At the rev-vdW-DF2 level, the reaction Ru(tmm)(CO)3* + O* → Ru(CH2C(CH)CH2)(CO)3* + OH* on Ru(0001) (tmm: trimethylenemethane) (remark: this method puts whole depositions too far uphill; a ligand is bound by another atom than usual) shows a reaction energy for separately adsorbed reactants and products of -0.19 eV.

According to r2SCAN+rVV10//rev-vdW-DF2, BHBr$_{2}$* → BHBr* + Br* on Mo(321) (remark: not checked against measurements) has a reaction energy for separately adsorbed reactants and products of -1.19 eV.